Simulation summary

Formula & Space group & System & Theory & Remark & Result \\
\hline
amorphous In-Ga-Zn oxide (In:Ga:Zn = 10:1:1) & - & In atom (neighbours O at 2.10, 2.18, 2.21, 2.25 and 2.43 Å; H at 1.83 Å; nearest metal Zn at 3.14 Å; 1.83 Å from the defect) at an O vacancy holding two H (charge 0; as two H on metals; the missing O was bonded to 2 Ga and 1 Zn; nearest metals Ga at 1.6 Å, Ga at 2.1 Å, Zn at 2.1 Å, Ga at 3.2 Å and In at 3.5 Å) & DFT (r2SCAN) & such values missed their lab check, which had only other elements; a learned potential made the glass; includes a lasting rearrangement of the glass & quadrupole coupling C_Q of ¹¹⁵In 152 MHz; field-gradient asymmetry η 0.64 \\
a-Ga-Zn-O (cation ratio Ga:Zn = 2:1) & - & O atom (bonded to 2 Ga and 1 Zn; 3.24 Å from the defect) at interstitial H (charge +1; as a hydroxyl; nearest metals Ga at 2.4 Å, Zn at 2.5 Å, Zn at 2.6 Å, Ga at 2.8 Å and Ga at 3.1 Å) & HSE06 on r2SCAN geometries & such values missed their lab check; a learned potential made the glass & quadrupole coupling C_Q of ¹⁷O 5.23 MHz \\
elementary step Al(CH3)2ClI* → Al(CH3)2I* + Cl* on the Al/Cu-terminated θ-CuAl2(101) surface & - & - & RPBE//rev-vdW-DF2 & - & activation barrier from the adsorbed reactant 0.36 eV \\
Ni at the coincidence interface of Cu(111) with O-terminated α-quartz SiO2(0001) & - & one solute atom per 0.66 nm², matched at 4:1 surface cells, rotated by 0°, SiO2 strained by 2.8% and 2.8% & DFT (r2SCAN) & not checked against measurements; an idealized interface, with no sites tried inside the SiO2; the conductor would break within itself first; the bare oxygen-rich face may have a lower form & free-surface segregation energy from a substitutional site in bulk Cu (negative if bound) (solute on the Cu fracture surface) -0.11 eV \\
amorphous In-Zn oxide (In:Zn = 2:1) & - & O atom (bonded to 2 In and 1 Zn; 2.88 Å from the defect) at an O vacancy holding one H (charge +1; as H on metal; the missing O was bonded to 3 In and 1 Zn; nearest metals In at 1.9 Å, In at 2.3 Å, In at 2.3 Å, Zn at 2.7 Å and In at 3.3 Å) & HSE06 on r2SCAN geometries & such values missed their lab check; a learned potential made the glass & quadrupole coupling C_Q of ¹⁷O 4.21 MHz \\
pristine (111) facet of Ir & - & ordered monolayer of the carboxylic acid C12H25NO2 (R-COOH → RCOO* + ½ H2, R = 11-aminoundecyl), surface density 3.93 molecules per nm², 1 in each cell & rev-vdW-DF2 & not checked against measurements; a thicker slab probably binds a little more strongly & reaction energy per molecule (from the uncoated surface and the gas, negative if favourable) -1.69 eV; reaction energy per area (from the uncoated surface and the gas, negative if favourable) -6.6 eV/nm² \\
AlN & - & pair made of a titanium substitutional on aluminum and an yttrium substitutional on aluminum, charge -1, spin 1, about Cs symmetry, nucleus: Al with 4 N at 1.81 to 1.92 Å, 3.32 Å from the atom with the most spin, mean of 2 alike & hybrid DFT (HSE06) & - & net spin on the atom (in its Voronoi cell) 0.009 electrons; net s spin on the atom (in its PAW sphere) 0.002 electrons; net p spin on the atom (in its PAW sphere) 0.003 electrons; net d spin on the atom (in its PAW sphere) 0.001 electrons \\
clean InP(110) & - & adsorbed product of the step H2O → OH* + H* (H2O dissociates at a bond to H), adsorbate coverage of 0.68 per nm² & r2SCAN on r2SCAN+rVV10 geometries & the product may have lower forms & shift of the vacuum level by the adsorbate (relative to the adsorbate-free surface) 0.27 eV \\
HCHO(ads) → CH2(ads) + O(ads) on MeCp-covered Ru(0001) (1.9 MeCp/nm²) & - & simulation cell of 1.59 nm² in the surface plane & harmonic transition-state theory on r2SCAN+rVV10//rev-vdW-DF2 & the same calculation in rev-vdW-DF2 missed its lab check on clean surfaces' barriers; any barrier to entering the layer is left out & log10 of the reaction probability per collision from the gas (300 °C, if the layer doesn't block it) 0.0 \\
Mo & Im-3m, cubic & pair formed by an off-center F_Mo substitutional defect and an interstitial C atom, 108 atoms in the defect-free supercell & RPBE on rescaled r2SCAN geometries & not checked against measurements; may include binding to the vacancy beside F; the interaction reaches far, so further shells and periodic images may matter; only an order of magnitude, with no vibrational entropy & log10 of the equilibrium pairing constant (the pairs' concentration over the product of the lone atoms', all per host atom, in dilute solution at 100 °C) 17.6; log10 of the equilibrium pairing constant (the pairs' concentration over the product of the lone atoms', all per host atom, in dilute solution at 400 °C) 9.5 \\
low quartz SiO2(10-10) with 7.6 vicinal silanols per square nanometre & - & etch step (*O)2SiF2 + HF(g) → (*O)SiF3 + *OH (HF breaking the Si-O back bond; once the site has reacted with 1 HF), periodic slab with a lateral area of 1.31 nm² & rev-vdW-DF2//r2SCAN+rVV10 & not checked against measurements & adsorption energy before reaction (negative if bound) -0.72 eV; reaction energy (from the separated reactants to the product) -0.31 eV; reaction energy (from the separated reactants to the product, at the best site found) -0.56 eV \\
interstitial H near the HfO2/Si(001) interface & - & 0.8 Å into the amorphous HfO2 from interface 2, the lower (001) face of Si against HfO2, bonded to 1 O at charge +1, bonded to 2 Hf at charge -1, Fermi level at the VBM of Si, against H2 molecules & DFT (r2SCAN) & one site in one model; its depth differs with its charge; not checked against measurements & formation energy (charge -1) 0.83 eV \\
added hydrogen atom in amorphous W36Si14N50 & - & in one cell, at the most stable site, with nearby atoms N 1.03, Si 2.23, W 2.63 Å away, without zero-point energy & RPBE on rescaled r2SCAN geometries & not checked against measurements; a learned potential made the glass & solution energy at the most stable site (per atom, from H2 gas) -0.23 eV \\
alpha-Al2O3 & - & lithium substitutional on aluminum, spin magnetic moments of 2 and 1 μB in charge states +2 and +1, respectively & hybrid DFT (HSE06) & the carrier changes its orbital on the way; from an extrapolated curve; such barriers missed their lab check, and real ones can be far lower & classical capture barrier from the configuration-coordinate curves (hole capture at charge +1) 0.20 eV; Marcus capture barrier (hole capture at charge +1) 0.21 eV \\
interstitial O in amorphous Ga-Zn oxide (Ga:Zn = 1:1) & - & mean over sites & HSE06 (relaxed in HSE06) & a learned potential made the glass; not checked against measurements, and a related check on crystals missed; the RPA puts such levels lower in energy & transition level below conduction band (0/-2) 1.46 eV \\
reaction Al(CH3CH(CH2)CH3)Cl2* → AlCl2* + CH3CH(CH2)CH3* on Al/Cu-terminated η2-CuAl(001) (axes b < c < a) & - & - & harmonic transition-state theory on RPBE//rev-vdW-DF2 & - & log10 of the forward rate constant in s⁻¹ (200 °C) 5.7; log10 of the forward rate constant in s⁻¹ (300 °C) 7.0; log10 of the forward rate constant in s⁻¹ (400 °C) 7.8; log10 of the backward rate constant in s⁻¹ (300 °C, per site at unit coverages) 10.3; log10 of the reaction probability per collision from the gas (300 °C) -1.8 \\